Crystal	Case	Functional	Remark	Result
Al-O bond-breaking step in wet etching of Al₂O₃ (modeled by the Al(OH)F(H₂O)-OAl(OH)₂(H₂O) cluster) by liquid water	+3 explicit H2O, pure H2O, hydrolysis	PBE0-D3(BJ)/SMD//B3LYP-D4	this method missed its lab check; includes the metal's uptake of water; the metal may hold too few waters; forms with a further bridge, which can be much lower, were left out	Gibbs energy of the reactant complex relative to the separated reactants (25 °C) -17.9 kJ/mol; Gibbs energy of the product complex relative to the separated reactants (25 °C) -5.4 kJ/mol
(V_N + H) near the interface of polar-oriented Al₀.₂₅Ga₀.₇₅N with overlying Si₃N₄	1.2 Å into amorphous Si₃N₄ from interface 1 (metal-polar Al₀.₂₅Ga₀.₇₅N(0001)/Si₃N₄)	DFT (r2SCAN)	one site in one model; the passivant doesn't stay bonded at the defect; its depth differs with its charge; not checked against measurements	passivation reaction energy (negative if exothermic) exchanging atoms with H2 molecules (Fermi level at mid-gap of Al0.25Ga0.75N) -0.22 eV
gaseous WMe3	name: trimethyltungsten	G0W0@ωB97X-D3(BJ)//ωB97X-D3(BJ)	not checked against measurements	binding energy of occupied level 1 (counted from the highest, with levels of like energy grouped) 7.3 eV; binding energy of occupied level 2 (counted from the highest, with levels of like energy grouped) 7.8 eV; binding energy of occupied level 3 (counted from the highest, with levels of like energy grouped) 9.9 eV; binding energy of occupied level 4 (counted from the highest, with levels of like energy grouped) 10.2 eV; binding energy of occupied level 5 (counted from the highest, with levels of like energy grouped) 11.0 eV; binding energy of occupied level 6 (counted from the highest, with levels of like energy grouped) 11.3 eV
amorphous indium gallium oxide with an atomic In:Ga ratio of 2:1	H atom (of a hydroxyl; nearest O at 0.967 and 2.36 Å; its O has Ga at 2.18 Å (which has 6 O), In at 2.22 Å (5 O), In at 2.45 Å (6 O)) at an O vacancy holding two H (charge +2; as one H on metal and a hydroxyl; the missing O was bonded to 2 In and 1 Ga; nearest metals Ga at 1.9 Å, In at 2.2 Å, In at 2.2 Å, In at 3.4 Å and In at 3.7 Å)	DFT (r2SCAN)	such values missed their lab check, which had only other elements; a learned potential made the glass	quadrupole coupling C_Q of ²H 0.302 MHz; field-gradient asymmetry η 0.01